- RbKAlGaH₈ [P2/m]: GGA-PBEsol formation energy referenced to the Cmmm phases of RbKAl₂H₈ and RbKGa₂H₈ 3.746 meV/atom